Crystal & Space group & System & Theory & Remark & Result & measured \\
\hline
BaCO3 & R3m & - & PBEsol & - & incompressibility 48 GPa & BaCO3 (witherite, Pnma): bulk modulus 50 GPa (diamond-anvil direct volume measurement) \\
kotulskite (PdTe) & P63/mmc & - & PBEsol & - & length of lattice vector a 4.160 angstrom; c lattice constant 5.612 angstrom; mass density 9.243 g/cm³; avg. NN distance rNN 2.781 angstrom; shortest Te nearest-neighbour distance 2.781 angstrom; distance from Te to its farthest first-shell neighbor 2.781 angstrom & a = 4.152, c = 5.67 Å (NiAs type), density 9.18 g/cm³ (kotulskite, nickeline type) \\
B1 lead monosulfide & - & (001)-plane biaxial strain: +3.6% & GW (G0W0 from PBE) & - & theoretical lowest direct bandgap 0.914 eV & unstrained PbS (rocksalt, Fm-3m): smallest direct gap 0.41 eV (300 K) \\
rock-salt lithium hydride & - & pressure: 20 GPa & LDA & - & incompressibility 101 GPa & LiH (Fm-3m) at ambient pressure: bulk modulus 32.35 GPa (single crystal, 298 K, 7Li isotope, adiabatic) \\
L12 scandium trialuminide & Pm-3m & - & PBEsol & - & average volume per atom 17 A^3/atom & - \\
GaBPSb & P3m1 & - & r2SCAN & - & me* 0.30 m_e & - \\
CaF2-type cobalt disilicide & - & uniaxial strain ε = -1% along [110] & PBEsol & without LO-TO splitting & highest phonon wavenumber at q = 0 (without LO–TO splitting) 348 1/cm & - \\
B1 common salt & - & - & WC & - & hole eff. mass (directional harmonic avg.) 1.290 m_e & - \\
Al2PSb & P-4m2 & uniaxial strain ε = +1.2% along [110] & GLLB-SC & - & theoretical lowest direct bandgap 1.305 eV & - \\
YAlN2 & P3m1 & +1.5% biaxial strain in the (0001) plane & PBEsol & - & c33 177.4 GPa; c44 45.62 GPa; E_strain 2.984 meV/atom; mean in-plane stress σ∥ (positive = tensile) 2.313 GPa; Poisson's ratio (Voigt–Reuss–Hill average) 0.352; longitudinal acoustic velocity (polycrystalline average) 6.725 km s⁻¹ & - \\
SnZrSe4 & I-4 & - & LDA & without LO-TO splitting & highest phonon wavenumber at q = 0 (without LO–TO splitting) 273 1/cm & - \\
SnSi3 & Fmm2 & - & LDA & doubtful: the gap is so narrow that the bands may be crossed or inverted & theoretical E_gap 0.0 eV & - \\